Simulation summary

When a Mn–F defect pair (Mn(Ga)–F(N)) in GaN (gallium nitride) (charge +1, spin 5/2, about Cs symmetry, nucleus: Mn with 3 N at 2.02 to 2.03 Å and 1 F at 2.29 Å, part of the defect and with the most spin) is calculated with hybrid DFT (HSE06) (remark: transition-metal guests' couplings missed their lab check; the orbital term is left out, and may be large), the ⁵⁵Mn principal hyperfine coupling constant of smallest magnitude is -56.2 MHz, the intermediate-magnitude principal value of the ⁵⁵Mn hyperfine tensor is -56.2 MHz, the A(⁵⁵Mn) principal value of largest magnitude is -70.7 MHz and the contact hyperfine coupling of manganese-55 arising from core spin polarization is -225 MHz.

When Mn substituting for Ti (Mn(Ti)) in antiferrodistortive SrTiO3 (charge 0, spin 3/2, about C1 symmetry, nucleus: Mn with 6 O at 1.86 to 1.96 Å, part of the defect and with the most spin) is calculated with hybrid DFT (HSE06) (remark: transition-metal guests' couplings missed their lab check; some of the distortion may be the host's own; its structure isn't quite that of the measured centre; the orbital term is left out, and may be large), the ⁵⁵Mn principal hyperfine coupling constant of smallest magnitude is -125 MHz, the intermediate-magnitude principal value of the ⁵⁵Mn hyperfine tensor is -127 MHz, the A(⁵⁵Mn) principal value of largest magnitude is -128 MHz and the contact hyperfine coupling of manganese-55 arising from core spin polarization is -248 MHz.